Computed values

Formula  Space group  Theory  Result
tetragonal Al2 Ir2 La1  P4/nmm  r2SCAN  ε″ (interband, 0.5 eV) 50; ε″ (interband, 0.75 eV) 28; ε″ (interband, 1 eV) 19; ε″ (interband, 1.25 eV) 20; ε″ (interband, 1.5 eV) 27; ε″ (interband, 2 eV) 21
monoclinic Ag1 Cl6 K2 Mn1  C2/m  r2SCAN+U+rVV10  Ag atomic magnetic moment μ(Ag) -0.22 μ_B; Mn atomic magnetic moment μ(Mn) 4.15 μ_B
tetragonal Ga1 Pt1 Rh2  P4/mmm  r2SCAN  V/N 14.2 Å3/atom
monoclinic C14H8N4S2  P2_1/c  r2SCAN+rVV10  me* 2.20 m₀
Pd12Cu6Ga  R-3  r2SCAN  Ga 4p electron count per atom (filled states) 2.1; occupied Ga 4p band centre relative to EF -3.90 eV
orthorhombic Ga1 Nb5 Rh6  Immm  r2SCAN  Nb 4d electron count per atom (filled states) 4.1; occupied Nb 4d band centre relative to EF -2.84 eV; Rh 4d electron count per atom (filled states) 8.2; occupied Rh 4d band centre relative to EF -3.28 eV; Ga 4s electron count per atom (filled states) 1.1; occupied Ga 4s band centre relative to EF -7.57 eV
triclinic Br8 Ca1 Fe2 Tl1  P1  r2SCAN+U+rVV10  V/N 32.2 Å3/atom
monoclinic Cd1 Cl4 Na1 Rb1  P2_1/m  r2SCAN+rVV10  dNN(Cd–Cl) 2.43 Å; dNN(Na–Cl) 2.74 Å; dNN(Rb–Cl) 3.14 Å
Mg2Ga2Al3  Cmmm  r2SCAN  plasma frequency 8.61 eV; vF,rms 12.2 ×10⁵ m/s; resistivity–mean free path product (ρλ) 8.51 ×10⁻¹⁶ Ω m²; smallest principal plasma frequency 8.21 eV; plasma frequency along the direction where it is highest 9.16 eV; figure of merit ρλ along the optimal transport axis 7.68 ×10⁻¹⁶ Ω m²
monoclinic Ag1 Cl6 Cs1 Y1  C2  r2SCAN+rVV10  m*h,b 3.2 m₀; hole mass along the a-axis 29 m₀
hexagonal Al1 Sc3  P6_3/mmc  r2SCAN  product of resistivity and electron mean free path along the least favourable axis 20.6 ×10⁻¹⁶ Ω m²; transport spin polarisation 23 %
Sc4Ge2N  I4/mmm  r2SCAN  average volume of scandium atoms by Bader partitioning 11.5 Å3; average volume of germanium atoms by Bader partitioning 34.3 Å3; average volume of nitrogen atoms by Bader partitioning 13.4 Å3